Calculated properties

formula  symmetry  theory  result  measured
InPbF7  P2_1  r²SCAN+rVV10  D_calc 6.15 g/cc; decomposition energy (negative if stable) 25 meV/atom; atomization energy per atom 3.74 eV/atom  -
Li4TeI2  P-3m1  r²SCAN+rVV10  D_calc 3.48 g/cc; decomposition energy (negative if stable) 18 meV/atom; atomization energy per atom 2.97 eV/atom  -
MnPtSb  F-43m  r2SCAN  D_calc 10.30 g/cc; decomposition energy (negative if stable) -40 meV/atom; atomization energy per atom 4.43 eV/atom; density of states at the Fermi level 0.30 per eV per atom  density 10.38 g/cm³ (C1b, slowly cooled from 850 C, ordered)
InYBaTe4  Pnma  r²SCAN+rVV10  D_calc 5.88 g/cc; decomposition energy (negative if stable) 49 meV/atom; atomization energy per atom 4.10 eV/atom  -
LaAl2Ge2  P-3m1  PBE  D_calc 4.92 g/cc; decomposition energy (negative if stable) -15 meV/atom; atomization energy per atom 4.19 eV/atom; density of states at the Fermi level 0.38 per eV per atom  -
Ga3Ni2Ba  Cmcm  r2SCAN  D_calc 7.26 g/cc; decomposition energy (negative if stable) -28 meV/atom; atomization energy per atom 3.79 eV/atom; density of states at the Fermi level 0.47 per eV per atom  -
Li2Si2O5  Pbcn  r2SCAN  D_calc 2.51 g/cc; atomization energy per atom 5.80 eV/atom  Li2Si2O5 (phase not stated): density 2.454 g/cm³
zinc phosphorus trisulfide  C2/m  r²SCAN+D4  D_calc 3.22 g/cc; decomposition energy (negative if stable) 0 meV/atom  density 3.24 g/cm³ (monoclinic, calculated from lattice parameters, X-ray)
alpha-MgLiP  -  r²SCAN+rVV10  D_calc 1.94 g/cc; decomposition energy (negative if stable) -91 meV/atom; atomization energy per atom 3.22 eV/atom  -
calcium neptunate  C2/m  r2SCAN  D_calc 7.42 g/cc; decomposition energy (negative if stable) 21 meV/atom; atomization energy per atom 6.20 eV/atom  -
Pb2OSe  Pnma  r2SCAN  D_calc 8.46 g/cc; decomposition energy (negative if stable) 11 meV/atom; atomization energy per atom 3.69 eV/atom  -
Hf4Bi2N3  P-3m1  r2SCAN  D_calc 12.62 g/cc; atomization energy per atom 6.20 eV/atom; density of states at the Fermi level 0.33 per eV per atom  -
zavaritskite (bismuth oxyfluoride)  P4/nmm  r²SCAN+D4  D_calc 9.40 g/cc; decomposition energy (negative if stable) -28 meV/atom  density 9.21 g/cm³ (zavaritskite, calculated from X-ray cell)
Mg4O3Cl2  P-3m1  r2SCAN  D_calc 3.05 g/cc; atomization energy per atom 4.53 eV/atom  -
CuCs2HS2  P2_1/m  r2SCAN  D_calc 3.33 g/cc; decomposition energy (negative if stable) 24 meV/atom; atomization energy per atom 3.15 eV/atom  -
Cs2Ni3Sn5  R-3m  PBE  D_calc 4.79 g/cc; decomposition energy (negative if stable) 57 meV/atom; atomization energy per atom 3.38 eV/atom; density of states at the Fermi level 0.64 per eV per atom  -
ThLaN2  P4/mmm  r2SCAN  D_calc 9.30 g/cc; atomization energy per atom 6.50 eV/atom; density of states at the Fermi level 0.285 per eV per atom  -
Th3CsAs4  R-3m  PBE  D_calc 7.43 g/cc; decomposition energy (negative if stable) 20 meV/atom; atomization energy per atom 5.09 eV/atom; density of states at the Fermi level 0.32 per eV per atom  -
NiPt2B2  R-3m  PBE  D_calc 13.45 g/cc; atomization energy per atom 5.79 eV/atom; density of states at the Fermi level 0.39 per eV per atom  -
β-silver aluminate  -  r2SCAN  D_calc 5.44 g/cc; decomposition energy (negative if stable) 83 meV/atom; atomization energy per atom 5.14 eV/atom  -
MoZrP  P-62m  PBE  D_calc 7.53 g/cc; decomposition energy (negative if stable) -60 meV/atom; atomization energy per atom 6.34 eV/atom; density of states at the Fermi level 0.43 per eV per atom  -
Cs3Ag3I2Br4  I-4m2  r²SCAN+rVV10  D_calc 5.02 g/cc; decomposition energy (negative if stable) 20 meV/atom; atomization energy per atom 2.90 eV/atom  -
LaIrSi  P213  r2SCAN  D_calc 9.05 g/cc; decomposition energy (negative if stable) -68 meV/atom; atomization energy per atom 6.34 eV/atom; density of states at the Fermi level 0.31 per eV per atom  -
MgErNaCl6  C2  r²SCAN+rVV10  D_calc 3.05 g/cc; decomposition energy (negative if stable) 13 meV/atom  -
AuRaAs  Cmcm  r²SCAN+rVV10  D_calc 8.94 g/cc; decomposition energy (negative if stable) 65 meV/atom; atomization energy per atom 3.76 eV/atom  -
sinhalite (AlMgBO4)  -  r2SCAN  D_calc 3.46 g/cc; decomposition energy (negative if stable) -12 meV/atom; atomization energy per atom 6.29 eV/atom  density 3.48 g/cm³ (sinhalite, single crystal, natural gem, some iron)
gold(I) iodide  P4_2/ncm  r²SCAN+rVV10  D_calc 8.43 g/cc; decomposition energy (negative if stable) 4 meV/atom; atomization energy per atom 2.66 eV/atom  density 8.25 g/cm³ (293 K, pycnometry), cohesive energy 501 kJ/mol (heats of formation)
InBa3N  Pm-3m  r²SCAN+rVV10  D_calc 5.22 g/cc; atomization energy per atom 3.37 eV/atom; density of states at the Fermi level 0.71 per eV per atom  -
OsThSi  P4/nmm  r2SCAN  D_calc 11.99 g/cc; decomposition energy (negative if stable) -10 meV/atom; atomization energy per atom 6.95 eV/atom; density of states at the Fermi level 0.39 per eV per atom  -
Ba2Au  P-3m1  PBE  D_calc 5.17 g/cc; atomization energy per atom 2.81 eV/atom; density of states at the Fermi level 0.83 per eV per atom  -
SmPdAu2  Pmn21  r2SCAN  D_calc 13.84 g/cc; decomposition energy (negative if stable) 16 meV/atom; density of states at the Fermi level 0.30 per eV per atom  -
YZr4Si3  Cmcm  r2SCAN  D_calc 5.53 g/cc; atomization energy per atom 5.94 eV/atom; density of states at the Fermi level 0.423 per eV per atom  -